Task: estimate the DFT (PBE) result for ZrTiPd2Sn2 (space group P-4m2) (pressure: 4 GPa).
Answer: minimum optical phonon frequency ω_min at the Γ point (imaginary modes negative) 97.15 cm-1

Task: estimate the PBE+D3(BJ) result for In2Ga2S3Se (space group P3m1).
Answer: minimum optical phonon frequency ω_min at the Γ point (imaginary modes negative) 17.37 cm-1

Q: What does DFT (PBE) give for Sr2TiPbO6 (space group P4/mmm)?
A: The minimum optical phonon frequency ω_min at the Γ point (imaginary modes negative) is -261.9 cm-1.

Task: estimate the PET-OMat-S (machine-learned potential) result for Ga2NP (space group P3m1).
Answer: minimum optical phonon frequency ω_min at the Γ point (imaginary modes negative) 90.90 cm-1

Q: What does SevenNet-l3i5 (machine-learned potential) give for Pb2HfTiO6 (space group Amm2)?
A: The minimum optical phonon frequency ω_min at the Γ point (imaginary modes negative) is -47.18 cm-1.

Task: estimate the PET-OMAD-S (machine-learned potential) result for WCu (space group P4/mmm) ((001) in-plane biaxial strain of -2%).
Answer: minimum optical phonon frequency ω_min at the Γ point (imaginary modes negative) 141.4 cm-1

Q: What does DFT-LDA give for yttrium platinum bismuthide (YPtBi) (space group F-43m) (-0.8% uniaxial strain parallel to [001])?
A: The minimum optical phonon frequency ω_min at the Γ point (imaginary modes negative) is 125.7 cm-1.

Task: estimate the DFT (PBE) result for NaCdP (space group P6_3mc).
Answer: minimum optical phonon frequency ω_min at the Γ point (imaginary modes negative) 22.43 cm-1

Q: What does DFT-LDA give for cobalt chloride (CoCl2) (space group P-3m1) (fixed CoBr2 cell)?
A: The minimum optical phonon frequency ω_min at the Γ point (imaginary modes negative) is 161.0 cm-1.

Q: What does PBE+D4 give for trigonal tellurium ((0001) in-plane biaxial strain of +2%)?
A: The minimum optical phonon frequency ω_min at the Γ point (imaginary modes negative) is 83.81 cm-1.

Q: What does MACE-MPA-0 (machine-learned potential) give for Mg3ZnSi2O8 (space group R-3m)?
A: The minimum optical phonon frequency ω_min at the Γ point (imaginary modes negative) is 119.0 cm-1.

Q: What does DFT (PBE) give for ScAlN2 (space group R-3m)?
A: The minimum optical phonon frequency ω_min at the Γ point (imaginary modes negative) is 205.2 cm-1.

Q: What does r2SCAN meta-GGA give for ZrTiCo2Bi2 (space group P-4m2)?
A: The minimum optical phonon frequency ω_min at the Γ point (imaginary modes negative) is 72.28 cm-1.

Q: What does DFT (PBE) give for SrCaF4 (space group R-3m)?
A: The minimum optical phonon frequency ω_min at the Γ point (imaginary modes negative) is 112.6 cm-1.

Q: What does Stillinger-Weber (force field) give for Zn7S3Se2Te2 (space group Imm2)?
A: The minimum optical phonon frequency ω_min at the Γ point (imaginary modes negative) is 47.91 cm-1.

Task: estimate the PET-MAD-S 1.6 (machine-learned potential) result for Ge3Si5 (space group P3m1) ((0001) in-plane biaxial strain of -0.5%).
Answer: minimum optical phonon frequency ω_min at the Γ point (imaginary modes negative) 68.20 cm-1

Q: What does DFT (PBE) give for Heusler Ni2FeSi (space group Fm-3m)?
A: The minimum optical phonon frequency ω_min at the Γ point (imaginary modes negative) is 156.9 cm-1.

Q: What does MACE-MPA-0 (machine-learned potential) give for ScPb2BiO6 (space group Amm2)?
A: The minimum optical phonon frequency ω_min at the Γ point (imaginary modes negative) is -45.95 cm-1.

Q: What does DFT (PBEsol) give for Li6PBi (space group P-6m2) ((0001) in-plane biaxial strain of -1.5%)?
A: The minimum optical phonon frequency ω_min at the Γ point (imaginary modes negative) is 82.47 cm-1.

Task: estimate the r2SCAN meta-GGA result for CsCl-type MgSc (uniaxial [110] strain of +2%, laterally clamped).
Answer: minimum optical phonon frequency ω_min at the Γ point (imaginary modes negative) 254.3 cm-1

Q: What does DFT (PBEsol) give for InGa2P3 (space group Imm2) (pressure: 4 GPa)?
A: The minimum optical phonon frequency ω_min at the Γ point (imaginary modes negative) is 70.12 cm-1, the ε_∞ (isotropic average) is 10.55 and the polarization-averaged long-wavelength refractive index is 3.248.

Q: What does DFT (PBEsol) give for Zr3Ni3Sb4 (space group I-43d) (pressure: 2.5 GPa)?
A: The minimum optical phonon frequency ω_min at the Γ point (imaginary modes negative) is 92.53 cm-1.

Task: estimate the PET-OMat-S (machine-learned potential) result for RuRhCo2 (space group C2/m).
Answer: minimum optical phonon frequency ω_min at the Γ point (imaginary modes negative) 126.2 cm-1

Task: estimate the MACE-MPA-0 (machine-learned potential) result for CoNi2Pd (space group Cmmm).
Answer: minimum optical phonon frequency ω_min at the Γ point (imaginary modes negative) 101.3 cm-1